Calculated properties

Within DFT (r2SCAN), triclinic K2Tl(HF2)F4 in P-1, No. 2 is found to have a closest H–F contact distance of 1.13 angstrom, a closest Tl–F contact distance of 2.11 angstrom and a closest K–F contact distance of 2.59 angstrom.
Within DFT (r2SCAN), tetragonal ordered MgIn0.8Ga0.2 in P4/mmm, No. 123 is found to have a closest Mg–Ga contact distance of 2.92 angstrom and a closest Mg–In contact distance of 3.15 angstrom.
monoclinic KCuTiBr6 in C2, No. 5 was studied in r2SCAN+rVV10, where its closest Cu–Br contact distance equals 2.40 angstrom, its closest Ti–Br contact distance equals 2.45 angstrom and its closest K–Br contact distance equals 3.18 angstrom.
monoclinic LaYMn2Si4 in Pm, No. 6 was studied in DFT (r2SCAN), where its closest Mn–Si contact distance equals 2.34 angstrom, its minimum Si–Si interatomic distance equals 2.42 angstrom, its closest Y–Si contact distance equals 2.96 angstrom and its closest La–Si contact distance equals 3.06 angstrom.
Within DFT (r2SCAN), tetragonal Sc3Ga2 in I4/mcm, No. 140 is found to have a minimum Ga–Ga interatomic distance of 2.64 angstrom and a closest Sc–Ga contact distance of 2.73 angstrom.
tetragonal Rh3Si in I4/mcm, No. 140 was studied in DFT (r2SCAN), where its closest Rh–Si contact distance equals 2.40 angstrom.
tetragonal DyFeSi in P4/nmm, No. 129 was studied in DFT (r2SCAN), where its closest Fe–Si contact distance equals 2.41 angstrom and its closest Dy–Fe contact distance equals 2.94 angstrom.
triclinic C9H7Cl2NO in P-1, No. 2 was studied in r2SCAN+rVV10, where its closest C–Cl contact distance equals 1.73 angstrom and its closest H–Cl contact distance equals 1.97 angstrom.
monoclinic Cu5Au2Al2 in C2/m, No. 12 was studied in DFT (r2SCAN), where its minimum Cu–Cu interatomic distance equals 2.39 angstrom, its closest Cu–Al contact distance equals 2.45 angstrom and its closest Cu–Au contact distance equals 2.57 angstrom.
monoclinic Ca3NbO6 in P21/c, No. 14 was studied in DFT (r2SCAN), where its closest Nb–O contact distance equals 1.98 angstrom and its closest Ca–O contact distance equals 2.27 angstrom.
double perovskite Ba2InSbO6 was studied in DFT (r2SCAN), where its closest Sb–O contact distance equals 1.99 angstrom, its closest In–O contact distance equals 2.16 angstrom and its closest Ba–O contact distance equals 2.93 angstrom.
Within DFT (r2SCAN), tetragonal Ag2ZnSbS4 in I-4, No. 82 is found to have a closest Zn–S contact distance of 2.34 angstrom, a closest Sb–S contact distance of 2.53 angstrom and a closest Ag–S contact distance of 2.55 angstrom.